crystal; system; theory; remark; result
a-In-Zn-O (cation ratio In:Zn = 1:1); "O atom (bonded to 2 In and 2 Zn; 3.82 Å from the defect) at interstitial H (charge -1; as H on metal; nearest metals Zn at 1.7 Å, Zn at 1.8 Å, In at 2.8 Å, Zn at 2.9 Å and Zn at 3.1 Å)"; r2SCAN meta-GGA; "not checked against measurements; a learned potential made the glass; usually not the lowest form at this charge; without the cell's charged background, about 0.2 eV higher per unit of positive charge; with the core hole its sign may differ"; "initial-state O 1s binding-energy shift (relative to its element's mean in the defect-free film) -0.59 eV; initial-state O 1s binding-energy shift (relative to the same atom without the defect) -0.16 eV"
a-In₂O₃; "O atom (bonded to 4 In; to 3 In without the defect; 2.83 Å from the defect) at an O vacancy holding one H (charge -1; as H on metal; the missing O was bonded to 3 In; nearest metals In at 2.1 Å, In at 2.4 Å, In at 2.5 Å, In at 3.2 Å and In at 3.6 Å)"; r2SCAN meta-GGA; "not checked against measurements; a learned potential made the glass; it may ionize in a larger cell; metals trap two of the electrons, and in HSE06 such forms are almost never as stable as charge +1; includes a lasting rearrangement of the glass; without the cell's charged background, about 0.2 eV higher per unit of positive charge; with the core hole its sign may differ"; "initial-state O 1s binding-energy shift (relative to its element's mean in the defect-free film) 0.11 eV; initial-state O 1s binding-energy shift (relative to the same atom without the defect) 0.66 eV"
amorphous InGaZnO4; "O atom (bonded to 2 In, 1 Ga and 1 Zn; 3.38 Å from the defect) at interstitial H (charge -1; as a hydroxyl; nearest metals Zn at 2.2 Å, Zn at 2.4 Å, In at 2.8 Å, Ga at 2.9 Å and Zn at 3.1 Å)"; r2SCAN meta-GGA; "not checked against measurements; a learned potential made the glass; metals trap two of the electrons, and in HSE06 such forms are almost never as stable as charge +1; includes a lasting rearrangement of the glass; without the cell's charged background, about 0.2 eV higher per unit of positive charge; with the core hole its sign may differ"; "initial-state O 1s binding-energy shift (relative to its element's mean in the defect-free film) 0.41 eV; initial-state O 1s binding-energy shift (relative to the same atom without the defect) 0.12 eV"
amorphous In-Zn oxide (In:Zn = 1:2); "O atom (bonded to 2 In and 1 Zn; 2.93 Å from the defect) at an O vacancy (charge +2; the missing O was bonded to 3 In and 1 Zn; nearest metals In at 2.3 Å, Zn at 2.5 Å, In at 2.7 Å, In at 3.2 Å and In at 3.3 Å)"; r2SCAN meta-GGA; "not checked against measurements; a learned potential made the glass; without the cell's charged background, about 0.2 eV higher per unit of positive charge; with the core hole its sign may differ"; "initial-state O 1s binding-energy shift (relative to its element's mean in the defect-free film) -0.35 eV; initial-state O 1s binding-energy shift (relative to the same atom without the defect) 0.24 eV"
amorphous phase of In-Ga-Zn-O with 5:1:3 cation stoichiometry; O atom (neighbours Zn at 1.94 Å (which has 4 O), In at 2.16 Å (6 O), In at 2.17 Å (6 O), In at 2.23 Å (6 O)), defect-free, quenched sample 4; r2SCAN meta-GGA; "not checked against measurements; a learned potential made the glass"; initial-state O 1s binding-energy shift (relative to its element's mean in the defect-free film) 0.11 eV
amorphous In-Ga-Zn oxide (In:Ga:Zn = 1:3:2); "O atom (bonded to 2 Ga and 1 Zn; 3.51 Å from the defect) at an O vacancy holding one H (charge -1; as H on metal; the missing O was bonded to 3 Ga; nearest metals Ga at 1.6 Å, Ga at 1.8 Å, Ga at 2.1 Å, Ga at 3.4 Å and Ga at 3.6 Å)"; r2SCAN meta-GGA; "not checked against measurements; a learned potential made the glass; metals trap two of the electrons, and in HSE06 such forms are almost never as stable as charge +1; without the cell's charged background, about 0.2 eV higher per unit of positive charge; with the core hole its sign may differ"; "initial-state O 1s binding-energy shift (relative to its element's mean in the defect-free film) -0.20 eV; initial-state O 1s binding-energy shift (relative to the same atom without the defect) 0.07 eV"
amorphous phase of In-Ga-Zn-O with 10:1:1 cation stoichiometry; "O atom (bonded to 3 In and 1 Ga; 3.72 Å from the defect) at interstitial H (charge -1; as a hydroxyl; nearest metals In at 2.6 Å, Ga at 2.6 Å, Ga at 2.8 Å, In at 2.8 Å and In at 3.1 Å)"; r2SCAN meta-GGA; "not checked against measurements; a learned potential made the glass; it may ionize in a larger cell; metals trap two of the electrons, and in HSE06 such forms are almost never as stable as charge +1; includes a lasting rearrangement of the glass; without the cell's charged background, about 0.2 eV higher per unit of positive charge; with the core hole its sign may differ"; "initial-state O 1s binding-energy shift (relative to its element's mean in the defect-free film) 0.25 eV; initial-state O 1s binding-energy shift (relative to the same atom without the defect) 0.15 eV"
a-Ga-Zn-O (cation ratio Ga:Zn = 1:5); "O atom (bonded to 1 Ga and 3 Zn; 2.99 Å from the defect) at an O vacancy holding two H (charge 0; as two H on metals; the missing O was bonded to 4 Zn; nearest metals Zn at 1.7 Å, Zn at 1.8 Å, Zn at 2.8 Å, Zn at 2.9 Å and Zn at 3.7 Å)"; r2SCAN meta-GGA; "not checked against measurements; a learned potential made the glass; with the core hole its sign may differ"; "initial-state O 1s binding-energy shift (relative to its element's mean in the defect-free film) 0.12 eV; initial-state O 1s binding-energy shift (relative to the same atom without the defect) -0.27 eV"
amorphous In-Ga-Zn oxide (In:Ga:Zn = 1:4:1); "interstitial H (charge -1; with two electrons trapped on metals)"; r2SCAN meta-GGA; "not checked against measurements; a learned potential made the glass; without the cell's charged background, about 0.2 eV higher per unit of positive charge; with the core hole its sign may differ; some sites may ionize in a larger cell; some sites include a lasting rearrangement of the glass; most sites are probably less stable than at charge +1"; "initial-state O 1s binding-energy shift (averaged over the O other than a hydroxyl's within 4 Å of the defect, relative to the same atoms without it, mean over 8 sites) -0.10 eV; initial-state O 1s binding-energy shift (averaged over the O other than a hydroxyl's within 4 Å of the defect, relative to the same atoms without it, lowest of 8 sites) -0.20 eV; initial-state O 1s binding-energy shift (averaged over the O other than a hydroxyl's within 4 Å of the defect, relative to the same atoms without it, highest of 8 sites) 0.02 eV"
amorphous phase of In-Ga-Zn-O with 1:1:4 cation stoichiometry; "O atom (bonded to 3 Zn; 2.98 Å from the defect) at an O vacancy holding one H (charge -1; as H on metal; the missing O was bonded to 4 Zn; nearest metals Zn at 1.1 Å, Zn at 1.6 Å, Zn at 2.2 Å, Zn at 3.2 Å and Zn at 3.3 Å)"; r2SCAN meta-GGA; "not checked against measurements; a learned potential made the glass; metals trap two of the electrons, and in HSE06 such forms are almost never as stable as charge +1; includes a lasting rearrangement of the glass; without the cell's charged background, about 0.2 eV higher per unit of positive charge; with the core hole its sign may differ"; "initial-state O 1s binding-energy shift (relative to its element's mean in the defect-free film) -0.51 eV; initial-state O 1s binding-energy shift (relative to the same atom without the defect) -0.04 eV"
amorphous phase of In-Ga-Zn-O with 3:1:1 cation stoichiometry; "O atom (bonded to 2 In and 2 Zn; 3.10 Å from the defect) at an O vacancy (charge 0; the missing O was bonded to 3 In; nearest metals In at 1.7 Å, In at 1.8 Å, In at 2.2 Å, In at 3.2 Å and Ga at 3.6 Å)"; r2SCAN meta-GGA; "not checked against measurements; a learned potential made the glass; with the core hole its sign may differ"; "initial-state O 1s binding-energy shift (relative to its element's mean in the defect-free film) -0.33 eV; initial-state O 1s binding-energy shift (relative to the same atom without the defect) -0.08 eV"
amorphous phase of In-Ga-Zn-O with 5:1:6 cation stoichiometry; "O atom (bonded to 1 In, 1 Ga and 1 Zn; 3.27 Å from the defect) at an O vacancy holding one H (charge -1; as H on metal; the missing O was bonded to 2 In and 2 Zn; nearest metals Zn at 2.0 Å, Zn at 2.1 Å, In at 2.1 Å, In at 2.3 Å and In at 3.7 Å)"; r2SCAN meta-GGA; "not checked against measurements; a learned potential made the glass; metals trap two of the electrons, and in HSE06 such forms are almost never as stable as charge +1; includes a lasting rearrangement of the glass; without the cell's charged background, about 0.2 eV higher per unit of positive charge; with the core hole its sign may differ"; "initial-state O 1s binding-energy shift (relative to its element's mean in the defect-free film) -0.46 eV; initial-state O 1s binding-energy shift (relative to the same atom without the defect) 0.10 eV"
a-Ga-Zn-O (cation ratio Ga:Zn = 2:1); "O atom (bonded to 3 Ga; 3.96 Å from the defect) at an O vacancy holding one H (charge -1; as H on metal; the missing O was bonded to 3 Ga; nearest metals Ga at 1.9 Å, Ga at 1.9 Å, Ga at 2.3 Å, Zn at 3.2 Å and Ga at 3.3 Å)"; r2SCAN meta-GGA; "not checked against measurements; a learned potential made the glass; metals trap two of the electrons, and in HSE06 such forms are almost never as stable as charge +1; without the cell's charged background, about 0.2 eV higher per unit of positive charge; with the core hole its sign may differ"; "initial-state O 1s binding-energy shift (relative to its element's mean in the defect-free film) 0.94 eV; initial-state O 1s binding-energy shift (relative to the same atom without the defect) 0.52 eV"
amorphous phase of In-Ga-Zn-O with 1:1:2 cation stoichiometry; "O atom (bonded to 1 In, 1 Ga and 1 Zn; 2.55 Å from the defect) at interstitial H (charge -1; as H on metal; nearest metals Ga at 1.6 Å, Ga at 2.4 Å, In at 2.4 Å, Zn at 2.5 Å and Zn at 3.2 Å)"; r2SCAN meta-GGA; "not checked against measurements; a learned potential made the glass; usually not the lowest form at this charge; without the cell's charged background, about 0.2 eV higher per unit of positive charge; with the core hole its sign may differ"; "initial-state O 1s binding-energy shift (relative to its element's mean in the defect-free film) -0.15 eV; initial-state O 1s binding-energy shift (relative to the same atom without the defect) -0.25 eV"
amorphous phase of In-Ga-Zn-O with 1:3:6 cation stoichiometry; "O atom (bonded to 1 Ga and 2 Zn; 1.92 Å from the defect) at interstitial H (charge -1; as a hydroxyl; nearest metals Zn at 2.4 Å, Zn at 2.5 Å, Ga at 2.8 Å, Ga at 2.9 Å and Zn at 2.9 Å)"; r2SCAN meta-GGA; "not checked against measurements; a learned potential made the glass; it may ionize in a larger cell; metals trap two of the electrons, and in HSE06 such forms are almost never as stable as charge +1; without the cell's charged background, about 0.2 eV higher per unit of positive charge; with the core hole its sign may differ"; "initial-state O 1s binding-energy shift (relative to its element's mean in the defect-free film) 0.29 eV; initial-state O 1s binding-energy shift (relative to the same atom without the defect) 0.40 eV"
a-In-Zn-O (cation ratio In:Zn = 1:3); "O atom (bonded to 1 In and 3 Zn; 2.77 Å from the defect) at an O vacancy (charge 0; the missing O was bonded to 3 In and 1 Zn; nearest metals In at 2.0 Å, In at 2.0 Å, In at 2.7 Å, Zn at 2.7 Å and Zn at 2.9 Å)"; r2SCAN meta-GGA; "not checked against measurements; a learned potential made the glass; it may ionize in a larger cell; with the core hole its sign may differ"; "initial-state O 1s binding-energy shift (relative to its element's mean in the defect-free film) 0.11 eV; initial-state O 1s binding-energy shift (relative to the same atom without the defect) 0.09 eV"